compound; space group; method; shear modulus [GPa]; Young's modulus [GPa]
Hg4 In1 Rb8 Sn2 Te16 V1; P-42m; r2SCAN+rVV10; 12; 30
O7 S1 Te2; Pmn2_1; r2SCAN+D4; 22; 54
Ac3 Cu1 Se7 Si1; P6_3; r2SCAN+rVV10; 29; 73
Be1 Se7 Te1 Zn7; P1; r2SCAN meta-GGA; 32; 81
Ta4C3; Pm-3m; r2SCAN meta-GGA; 149; 384
O40 Ru12 Sr7; P-1; r2SCAN meta-GGA; 35; 92
Er3 Ni1 Pd1; R3; r2SCAN meta-GGA; 10; 28
Hf5 Pd16 Sc1 Si7; I4mm; r2SCAN meta-GGA; 74; 197